* Mo2SSe2Te (P3m1, No. 156), substitutional chlorine impurity at the selenium site (Cl_{Se}) (site 1 of 2), 25% Cl: r²SCAN+rVV10 lattice parameter along the a axis 3.322 Å, c-axis lattice parameter 13.19 Å, average distance from the dopant site to its 3 nearest neighbors 2.593 Å, relative change in volume per atom -0.318 %
* Hf3SiN (Cmcm, No. 63): hybrid DFT (HSE06) (remark: doubtful: it includes the strain energy of another functional's geometry) ΔEf -1.21 eV/atom
* TaIrSi (F-43m), Os substituting for Ir, 1 in 16: PET-MAD-S 1.6 (machine-learned potential) ΔE_sub 0.72 eV
* ZrTa4C5 (I4/mmm): r²SCAN+SOC (remark: doubtful: it includes the strain energy of another functional's geometry) ΔEf -0.79 eV/atom
* nickel silicide Ni3Si4 (C2/m, No. 12): DFT (r2SCAN) mean bond length at the Ni site for 8-fold coordination 2.368 Å
* Nb-Ni compound Nb3Ni2 (I4/mmm, No. 139): MACE-MPA-0 (machine-learned potential) (remark: without LO-TO splitting) highest Γ-point phonon frequency 212 cm-1
* NbMo2Se4Te2, neutral Mo vacancy (next to 6 Se) in a sheet, 27-atom cell: WC work function Φ 5.10 eV
* GdNbO4 (C2/c), C substituting for O (3-fold site), 1 in 16: hybrid DFT (HSE06) cell spin magnetic moment 30 Bohr magnetons, largest single-site spin moment (m_max) 6.877 Bohr magnetons
* In3Al5P6As2 (Pm, No. 6), substitutional lead impurity at the indium site (Pb_{In}) (site 2 of 3), 1 in 6: SevenNet-l3i5+D3(BJ) (machine-learned potential) ΔE_sub 0.97 eV
* niobium vanadium germanide Nb4VGe3 (I4/mcm, No. 140), (100)-oriented surface, 10.0 Å film: hybrid DFT (HSE06) (remark: doubtful: it includes the strain energy of another functional's geometry) specific surface energy 2.68 J/m^2
* potassium silver indium chloride KAgInCl6 (C2, No. 5), (100)-oriented surface, 13.8 Å film: TM E_vac − E_CBM 6.47 eV
* cerium iron phosphide CeFe2P2 (I4/mmm, No. 139), substitutional yttrium impurity at the cerium site (Y_{Ce}), 1 in 5: r²SCAN+SOC density of states within about 0.4 eV of the Fermi energy 0.947 states/eV per atom